Computed values

With SOGGA, we obtain for the (111) surface of Pt3O4 in Pm-3n (6.4 Å film) a surface energy of 1.7 J m⁻².